Computed values

Task: estimate the r2SCAN result for the (100) facet of Ga₄RhN₅ (P4̄m2).
Answer: surface energy 1.75 J/m2

Task: estimate the r2SCAN result for the (111) facet of InHf₄S₈ (F4̄3m).
Answer: surface energy 0.55 J/m2

Q: What does r2SCAN give for the (111̄) facet of Ga₁₅PbSnSb₁₅ (Cm)?
A: The surface energy is 0.55 J/m2.

Task: estimate the r2SCAN result for the (10-1) surface of Bi6RuO12 (P-1).
Answer: surface energy 0.31 J/m2

Task: estimate the r2SCAN result for the (202̄1) facet of YHf₂ (P6/mmm).
Answer: surface energy 1.59 J/m2

Q: What does r2SCAN give for the (201̄) facet of LiAl₅Sb₄Te₂ (C2)?
A: The surface energy is 0.45 J/m2.

Q: What does r2SCAN give for the (102) facet of HfZr₃O₈ (P4̄2m)?
A: The surface energy is 2.07 J/m2.

Task: estimate the r2SCAN result for the (201̄) facet of Sr₂NiSi₂ (C2/m) (without spin polarization).
Answer: surface energy 0.60 J/m2

Task: estimate the r2SCAN result for the (110) facet of SrZrW₂N₆ (C2/c) (remark: perhaps lowered by a distortion).
Answer: surface energy 1.19 J/m2

Task: estimate the r2SCAN result for the (010) facet of TaNb₂Re₃ (Cmmm).
Answer: surface energy 3.25 J/m2

Task: estimate the r2SCAN result for the (211) facet of LaFe₉Si₄ (I4/mcm).
Answer: surface energy 1.96 J/m2

Task: estimate the r2SCAN result for the (321) facet of A15 Mo₃Ir.
Answer: surface energy 3.00 J/m2

Task: estimate the r2SCAN result for the (001) facet of HfPt₅Be (P4/mmm).
Answer: surface energy 1.81 J/m2

Q: What does r2SCAN give for the (101̄3) facet of YHf₂N₃ (P3̄m1)?
A: The surface energy is 1.78 J/m2.

Q: What does r²SCAN+U+rVV10 give for the (100) facet of Li₂Mo₂O₇ (lithium dimolybdate) (P1̄) (remark: perhaps lowered by a distortion)?
A: The surface energy is 0.53 J/m2.

Task: estimate the r2SCAN result for the (101) facet of Cd₂₇Be₆Ga₂S₃₅ (P1).
Answer: surface energy 0.58 J/m2

Task: estimate the r2SCAN result for the (011̄6) facet of PdPtIn₂ (P3̄m1).
Answer: surface energy 0.88 J/m2

Q: What does r2SCAN give for the (310) facet of Cr₄ZrN₅ (I4/m)?
A: The surface energy is 1.46 J/m2.

Task: estimate the r2SCAN result for the (101) surface of CaGe (P21/c).
Answer: surface energy 0.73 J/m2

Q: What does r²SCAN+rVV10 give for the (21-31) surface of Y2Ni12P7 (P-6) (no spin)?
A: The surface energy is 1.81 J/m2.

Q: What does r²SCAN+U give for the (10-2) surface of NaLa2SbO6 (P21/c)?
A: The surface energy is 1.10 J/m2.

Q: What does r2SCAN give for the (001) facet of Na₂DyReO₆ (P2₁/c)?
A: The surface energy is 0.94 J/m2.

Q: What does r²SCAN+rVV10 give for the (103) surface of SrY2Ga2O7 (I4/mmm)?
A: The surface energy is 1.29 J/m2.

Q: What does r2SCAN give for the (110) facet of Ca₂₃HgSn₄O₃₂ (Cmmm)?
A: The surface energy is 0.77 J/m2.